First-principles data

compound  space group  method  remark  ΔHf [eV atom⁻¹]  measured
CdAgCuSiTe4  #82  r²SCAN+rVV10  doubtful: it includes the strain energy of another functional's geometry  -0.19  -
SnAg  #10  DFT (PBEsol)  -  0.05  -
InV6Sb  #200  HSE06 hybrid DFT  -  -0.12  -
Bi3O4Br  #123  PBEsol+D3  -  -1.43  -
NiMnO2  #65  N12  -  -0.87  -
AlZnHf4C2  #187  SevenNet-0 (machine-learned potential)  -  -0.68  -
PdSi  #63  DFT (PBEsol)  -  -0.46  PdSi (Pnma): formation enthalpy = -57.8 kJ/mol
Ba3GeO  #74  MACE-MPA-0 (machine-learned potential)  -  -1.34  -
Ga2AlN3  #44  PET-OMAD-S (machine-learned potential)  -  -0.90  -
TaZrHfN3  #15  HSE06 hybrid DFT  -  -1.52  -
CuPdRhZr  #47  DFT-LDA  doubtful: it includes the strain energy of another functional's geometry  -0.65  -
A15 Mo3Ge  Pm-3n  r2SCAN meta-GGA  -  -0.16  formation enthalpy = -21 kJ/mol
GeSn3S7Se  #156  HSE06 hybrid DFT  doubtful: it includes the strain energy of another functional's geometry  -0.34  -
Pt2CoSi6  #164  r2SCAN meta-GGA  -  -0.43  -
In3PAsN  #44  WC  doubtful: it includes the strain energy of another functional's geometry  0.00  -
Sn2MgBaTe4  #10  PET-OMAD-S (machine-learned potential)  -  -0.69  -